DFT results

At the transition-state theory on rev-vdW-DF2//r2SCAN+rVV10 level, the reaction N-H* + Si2H6 → N-SiH2(SiH3)* + H2 on amorphous Si3N4, surface groups: 4.3 NH2/nm² + 4.3 NH/nm² (1.16 nm² slab cell, gas phase at 10 Pa) (remark: this method missed its lab check on sticking probabilities; a lower path may exist; its edge-sharing tetrahedra may be unusually reactive; one patch of a glass that a learned potential made; the slab has a lower form) shows a log10(net TOF / s⁻¹) at 150 °C, without competing reactions of -10.2, a log10(net TOF / s⁻¹) at 250 °C, without competing reactions of -8.3, a log10(net TOF / s⁻¹) at 350 °C, without competing reactions of -7.0 and a log10(net TOF / s⁻¹) at 450 °C, without competing reactions of -6.0.
At the transition-state theory on r2SCAN+rVV10 level, the reaction O-H* + TiCl4 → O-TiCl3* + HCl at a full inhibitor layer of acetic acid (bound by AcOH + OH* → C2H3O2* + H2O; 3.4 per nm²), less one molecule per cell, on amorphous SiO2 film surface with an areal OH density of 4.1/nm² (1.45 nm² slab cell, gas phase at 10 Pa) (remark: not checked against measurements; one patch of a glass that a learned potential made; the slab has a lower form; with estimated vibrations) shows a log10(net TOF / s⁻¹) at 150 °C, without competing reactions of -0.4, a log10(net TOF / s⁻¹) at 250 °C, without competing reactions of -0.3 and a log10(net TOF / s⁻¹) at 350 °C, without competing reactions of -0.2.